First-principles data

Formula; Case; Functional; Remark; Si 2p core-level shift relative to the same atom in the defect-free structure [eV]
SiO₂/Si(001) (model 2); "Si atom (bonded to 1 O at 1.66 Å and 3 Si at 2.33 to 2.47 Å; 1.4 Å from the defect's centre; 0.3 Å into the amorphous SiO2 from the interface) at an O vacancy (charge 0; 1.4 Å into the amorphous SiO2 from the interface) in a stack"; HSE06 ΔSCF; "atoms' shifts narrowly missed their lab check; one small model of the interface; the frozen core made Si's shifts 12% too large in test molecules"; -0.61